Computed values

r²SCAN+rVV10 gives the reaction HfCl4 → HfCl3* + Cl* (opening one of the surface's Si-O bonds) on α-cristobalite SiO$_2$(101) surface with 4.9 Cl atoms per nm² (1.63 nm² supercell) (remark: this method missed its lab check on barriers) an activation barrier (from the adsorbed state) of 2.44 eV and a transition-state energy (relative to the separated reactants) of 2.07 eV.